With optB88-vdW//rev-vdW-DF2, we obtain for the reaction Rh(MeCp)* + H* → Rh* + MeCpH* on Rh(100) (MeCpH: 1-methylcyclopentadiene) (remark: the same calculation in rev-vdW-DF2 missed its lab check; a ligand is bound by another atom than usual; an adsorbate's ring lies on the surface, and has nearly left its metal; the saddle is only one stage's, and another may be higher; the barrier may be far too high, as the path may not begin at the reactant's lowest pose; DFT didn't follow the whole path) an Ea relative to separately adsorbed reactants of 1.41 eV.